Simulation summary

We ran HSE06 on r2SCAN geometries on AlAs (space group F-43m) doped with Zn to 1.4×10²¹ cm⁻³ (6.25% substitution of Al) (periodically repeated neutral dopants, lattice constants fixed at the undoped r2SCAN values, no SOC) (remark: not checked against measurements) and found that its Fermi level below the valence band edge is 0.214 eV and its Fermi level below the conduction band edge is 2.232 eV.

When the band of the O-H stretch of weakly hydrogen-bonded OH bonded to Al (4 modes per cell) at the reacting site before the step O-H* + HfCl4 → O-HfCl3* + HCl on AlN(10-10) fully covered with Al–OH and N–H groups (one adsorbate per top-layer Al or N) (cell area 0.9 nm²) is calculated with rev-vdW-DF2, the harmonic wavenumber (intensity-weighted mean) is 3617 cm-1.